[PET-OMat-S (machine-learned potential)] trigonal Ga2AlAs3 in P3m1, No. 156, (11-20) slab, 6.0 Å thick: surface energy = 0.6 J/m²
[SevenNet-l3i5 (machine-learned potential)] monoclinic IrCS4 in P21/c, No. 14: energy of formation = 0.1 eV per atom
[PET-OMAD-S (machine-learned potential)] trigonal Sn3Se2Te in P-3m1, No. 164, (11-20) slab, 4.4 Å thick: surface energy = 0.2 J/m²
[DFT-PBEsol] Ti2NbN3 in I4/mmm, (001) surface, 12.8 Å film: surface energy = 1.6 J/m²
[DFT-PBEsol] cubic SrIrP in P213, No. 198, neutral P monovacancy (VP), 24-site supercell, all Δμ = 0 relative to the elemental phases: defect formation energy = 4.5 eV
[DFT-PBEsol] orthorhombic W2MoSi6 in C222, No. 21 (remark: doubtful): shear modulus (Hill average) = 158.3 GPa, Young's modulus (Hill average) = 386.5 GPa, Poisson's ratio (Hill average) = 0.220, longitudinal speed of sound in a polycrystal = 7.103 km/s, transverse speed of sound in a polycrystal = 4.254 km/s, elastic Debye temperature = 591.0 K
[DFT-PBE] cubic Sr4SeS3 in Pm-3m, No. 221: mean electron mass = 0.41 electron masses
[HSEsol] 2H-SiC: calculated widest gap near the Fermi level = 3.088 eV, calculated gap between filled and empty levels = 3.088 eV [lab value: band gap 3.33 eV (2H, indirect)]
[PBE+D3(BJ)] trigonal Te, (0001) slab, 4.0 Å thick: surface energy = 0.7 J/m²
[DFT-PBE] monoclinic YSc2Al2N5 in C2/m, No. 12, (1 0 0) slab, 4.6 Å thick: surface energy = 2.6 J/m²
[DFT-HSE06] zinc blende ZnS: calculated band gap = 3.2 eV [lab value: band gap 3.54 eV (sphalerite, 298 K)]
[DFT-PBE] tetragonal HfWO4 in I-4m2, No. 119, (1 0 0) slab, 4.0 Å thick: mean distance to the nearest neighbour = 1.930 Å, distance between the film's outermost nuclei = 2.878 Å, shortest distance between two atoms = 1.809 Å